crystal & space group & case & functional & nearest-neighbour In–Si distance, charge state +2 [Å] & displacement of In from the lattice site in charge state +2 [Å] & nearest-neighbour In–Si distance, charge state +1 [Å] & displacement of In from the lattice site in charge state +1 [Å] & nearest-neighbour In–Si distance, charge state 0 [Å] & displacement of In from the lattice site in charge state 0 [Å] \\
\hline
3C-carborundum & F-43m & In(C) & DD-RSH-CAM & 2.36 & 0.01 & 2.32 & 0.05 & 2.29 & 0.06 \\